{"formula": "Ag(C3H4N2)2(BF4)", "sg": "P-1", "xc": "r²SCAN+D4", "ΔH_f [eV per atom]": -0.66}
{"formula": "LiScIrH₆", "sg": "F4̄3m", "xc": "r2SCAN meta-GGA", "ΔH_f [eV per atom]": -0.51}
{"formula": "Cs₈Mg₃Zn₉Te₁₆", "sg": "P2", "xc": "r2SCAN meta-GGA", "ΔH_f [eV per atom]": -0.96}
{"formula": "potassium dithioferrate", "sg": "C2/c", "xc": "r2SCAN meta-GGA", "ΔH_f [eV per atom]": -1.04}
{"formula": "Nb₄RuGe₃", "sg": "I4/mcm", "xc": "r2SCAN meta-GGA", "ΔH_f [eV per atom]": -0.45}
{"formula": "Mg4Pt3Cd", "sg": "Im-3m", "xc": "r²SCAN+rVV10", "ΔH_f [eV per atom]": -0.65}
{"formula": "ScAsSe₃", "sg": "I4/m", "xc": "r²SCAN+rVV10", "ΔH_f [eV per atom]": -0.97}
{"formula": "Y₄AsS₃", "sg": "I4/mmm", "xc": "r2SCAN meta-GGA", "ΔH_f [eV per atom]": -2.17}
{"formula": "Nd₂Zn₆PbGe₂", "sg": "Amm2", "xc": "r2SCAN meta-GGA", "ΔH_f [eV per atom]": -0.39}
{"formula": "Na₂Cd₃GeTe₃Se₃", "sg": "P1", "xc": "r2SCAN meta-GGA", "ΔH_f [eV per atom]": -0.68}
{"formula": "Sc₃ZnAl₇Ge", "sg": "Cmcm", "xc": "r2SCAN meta-GGA", "ΔH_f [eV per atom]": -0.46}
{"formula": "SmErO₃", "sg": "Pnma", "xc": "r²SCAN+rVV10", "ΔH_f [eV per atom]": -3.86}
{"formula": "Sc7Ni2Ga", "sg": "Pmmn", "xc": "r2SCAN meta-GGA", "ΔH_f [eV per atom]": -0.38}
{"formula": "Mg5Sn3(CN2)2N6", "sg": "R-3m", "xc": "r2SCAN meta-GGA", "ΔH_f [eV per atom]": -0.56}
{"formula": "Ba2LaMoO6", "sg": "C2/m", "xc": "r²SCAN+U", "ΔH_f [eV per atom]": -2.99}
{"formula": "LiFe₂V₃O₈", "sg": "P4₃32", "xc": "r²SCAN+U", "ΔH_f [eV per atom]": -2.24}
{"formula": "germanium tetrabromide", "sg": "P4̄3m", "xc": "r²SCAN+rVV10", "ΔH_f [eV per atom]": -0.64}
{"formula": "RhBe8Ga", "sg": "R-3m", "xc": "r2SCAN meta-GGA", "ΔH_f [eV per atom]": -0.14}
{"formula": "MgAl₂TiN₄", "sg": "Pc", "xc": "r2SCAN meta-GGA", "ΔH_f [eV per atom]": -1.53}
{"formula": "nickel oxyhydroxide", "sg": "Cm", "lab value": "NiO(OH) (phase not stated): formation enthalpy = -1.014 eV/atom (298 K)", "xc": "r²SCAN+U", "ΔH_f [eV per atom]": -1.00}
{"formula": "KZr₂SbSe₆", "sg": "P3̄1m", "xc": "r2SCAN meta-GGA", "ΔH_f [eV per atom]": -1.29}
{"formula": "RbLi₃Lu₂O₅", "sg": "Cmcm", "xc": "HSE06 hybrid DFT", "ΔH_f [eV per atom]": -2.61}
{"formula": "Cu₂CdGeSe₃S", "sg": "Cm", "xc": "r2SCAN meta-GGA", "ΔH_f [eV per atom]": -0.44}
{"formula": "TiTaN₂", "sg": "P6₃/mmc", "xc": "r2SCAN meta-GGA", "ΔH_f [eV per atom]": -1.58}
{"formula": "AgZn₂AlS₄", "sg": "Pmn2₁", "xc": "HSE06+D3", "ΔH_f [eV per atom]": -0.91}
{"formula": "Ag₃Zn₅Al₃", "sg": "P3m1", "xc": "r2SCAN meta-GGA", "ΔH_f [eV per atom]": -0.02}
{"formula": "Ba₃MgCd₅As₆", "sg": "I4̄m2", "xc": "HSEsol", "ΔH_f [eV per atom]": -0.77}
{"formula": "Fr₂Si₄O₉", "sg": "C2/m", "xc": "r2SCAN meta-GGA", "ΔH_f [eV per atom]": -2.83}
{"formula": "Ni₁₂O₁₃", "sg": "R3̄", "xc": "HSE06 hybrid DFT", "ΔH_f [eV per atom]": -1.32}
{"formula": "Pb2GeTa4O13", "sg": "P21", "xc": "r2SCAN meta-GGA", "ΔH_f [eV per atom]": -2.62}
{"formula": "Lu3O4F", "sg": "C2", "xc": "r2SCAN meta-GGA", "ΔH_f [eV per atom]": -3.84}
{"formula": "LaGaTeO₆", "sg": "P312", "xc": "r2SCAN meta-GGA", "ΔH_f [eV per atom]": -2.24}